{"compound": "CoAs", "space_group": "P63mc", "method": "GGA-PBEsol", "magnetization M [μB/atom]": 0.14}
{"compound": "ordered Sc0.5In0.5N", "space_group": "C2/m", "method": "GGA-PBEsol", "cell volume per atom [Å³/atom]": 11.9}
{"compound": "Cu2Au", "space_group": "P63/mmc", "system": "at 6 GPa", "method": "SevenNet-l3i5 (machine-learned potential)", "cell volume per atom [Å³/atom]": 13.6}
{"compound": "Sc2InGaO6", "space_group": "R3", "system": "under biaxial strain of -1.5% in the (10-10) plane", "method": "GGA-PBE", "CBM effective mass [m₀]": 0.44}